formula, space group, case, functional, result
In2ZrCl6, P-31m, -, r2SCAN+rVV10, m_h* (harmonic average over directions) 0.614 m₀
YMn2C2, I4/mmm, (110)-layered antiferromagnetic order, LDA, net spin moment 0.00 μB per atom
Zr3Pd2NiAl3, P-62m, -, r²SCAN, lattice parameter a 7.082 Å; c lattice constant 3.537 Å; mass density 6.768 g/cm3; ⟨d_NN⟩ 2.637 Å; shortest Ni–neighbor distance in the first coordination shell 2.464 Å; distance from Ni to its farthest first-shell neighbor 2.464 Å
Cu2GaMnSe4, I-42m, -, r²SCAN, volume 22.1 Å³/atom